Computed values

Within r2SCAN with HSE06 band edges, a Mn-on-Ge substitution (Mn_Ge) in argutite (germanium(IV) oxide) is found to have an unpaired electron count at charge 0 of 3 and an unpaired electron count at charge -1 of 4.
N on S's site in Cs2Ni3S4 in P63/mmc (site 4e at 0 0 0.15) was studied in r2SCAN+rVV10 with HSE06 band edges, where its unpaired electron count at charge +1 equals 0.00, its unpaired electron count at charge 0 equals 1 and its unpaired electron count at charge -1 equals 0.00.